{"formula": "BeCd2SeTe2", "sg": "I-4m2", "case": "B substituting for Be, 1 in 5", "xc": "HSE", "calculated largest energy gap near the Fermi level [eV]": 1.456, "calculated E_LUMO − E_HOMO [eV]": 0.000}
{"formula": "ZnCu14Au", "sg": "#38", "case": "neutral nitrogen interstitial defect (N_i), 48-atom cell, chemical potentials of the pure elements", "xc": "PET-OMAD-S (machine-learned potential)", "defect formation enthalpy ΔHf [eV]": 1.45}
{"formula": "D024 Pd3Ti", "case": "bismuth substituting for titanium (Bi_Ti) (site 2 of 2), 1 out of 12", "xc": "r2SCAN+SOC", "remark": "doubtful: it includes the strain energy of another functional's geometry", "ΔE_sub [eV]": 2.20}
{"formula": "AlRh4La2Ge3", "sg": "#115", "case": "neutral rhodium vacancy (V_Rh) (site 1 of 3), 30-atom cell, chemical potentials of the pure elements", "xc": "N12", "remark": "doubtful: it includes the strain energy of another functional's geometry", "defect formation enthalpy ΔHf [eV]": 2.41}
{"formula": "AlW2Ta", "sg": "#71", "xc": "vdW-DF2", "density of states N(E) averaged over approximately EF ± 0.4 eV [states/eV per atom]": 0.922}
{"formula": "Mo4WS4Se6", "sg": "#8", "case": "2D sheet, 2L", "xc": "r2SCAN+D3(BJ)", "electron effective mass [m₀]": 0.47}
{"formula": "ZrHfCN", "sg": "#119", "xc": "r2SCAN+SOC", "remark": "doubtful: it includes the strain energy of another functional's geometry", "ΔHf [eV per atom]": -1.57}
{"formula": "Rh5Sc6Ge (001)", "sg": "#71", "case": "6.8 Å thick film", "xc": "HSE03", "calculated band gap Eg [eV]": 0.00}
{"formula": "Mo2WSe6", "case": "neutral antisite molybdenum on the selenium sublattice (Mo_Se) (next to 2 Mo and 1 W) in a sheet, periodic cell with 27 atoms", "xc": "AM05", "net μ_spin per cell [μ_B]": 2, "largest local spin magnetic moment μ_spin [μ_B]": 1.728}
{"formula": "Co5Cr (100)", "sg": "#12", "case": "7.3 Å thick film", "xc": "MEAM (force field)", "surface energy [J/m2]": 2.00}
{"formula": "MoVTi2C4", "sg": "#160", "case": "manganese substituting for vanadium (Mn_V), 1 out of 4", "xc": "GGA-PBEsol", "density of states N(E) averaged over approximately EF ± 0.4 eV [states/eV per atom]": 0.379, "near-EF spin polarization [%]": -5.20, "largest local spin magnetic moment μ_spin [μ_B]": 1.818}
{"formula": "Mo3S5Te", "sg": "#8", "case": "2D sheet, 1-layer-thick film", "xc": "r2SCAN+SOC", "remark": "doubtful: it includes the strain energy of another functional's geometry", "ΔHf [eV per atom]": -0.84}